First-principles data

We ran DD-RSH-CAM on Ti at the B position in zinc-blende BP in F-43m and found that its distance from the Ti atom to its nearest neighbour, P (charge +1) is 2.20 Å, its displacement of the Ti atom from the lattice site (charge +1) is 0.87 Å, its distance from the Ti atom to its nearest neighbour, P (charge 0) is 2.21 Å and its displacement of the Ti atom from the lattice site (charge 0) is 1.12 Å.
When Ti at the Al position in cubic AlP is calculated with r²SCAN, the distance from the Ti atom to its nearest neighbour, P (charge +1) is 2.41 Å, the displacement of the Ti atom from the lattice site (charge +1) is 0.06 Å, the distance from the Ti atom to its nearest neighbour, P (charge 0) is 2.43 Å, the displacement of the Ti atom from the lattice site (charge 0) is 0.05 Å, the distance from the Ti atom to its nearest neighbour, P (charge -1) is 2.44 Å and the displacement of the Ti atom from the lattice site (charge -1) is 0.01 Å.